First-principles data

Q: What does DFT (r2SCAN) give for Mn2As3 in C2/m, no. 12?
A: The D(EF) is 0.27 per eV per atom.

Task: estimate the r2SCAN+rVV10 result for CsRbSnSe3 in C2/m.
Answer: formation energy per atom -1.09 eV/atom

Q: What does r2SCAN+rVV10 give for S4I2O15 in P1, no. 1?
A: The energy separation between the two highest valence bands is 0.26 eV.

Task: estimate the r2SCAN+rVV10 result for Ba2SbI in R-3m.
Answer: NN Ba–Sb separation 3.42 Å and NN Ba–I separation 3.71 Å